| crystal | space group | method | average distance from S to its 2 nearest neighbors [Å] |
|---|---|---|---|
| GeSiS3O | P1, #1 | DFT-r2SCAN | 2.172 |
| GeSeS | Ima2, #46 | PBE+D3(BJ) | 2.254 |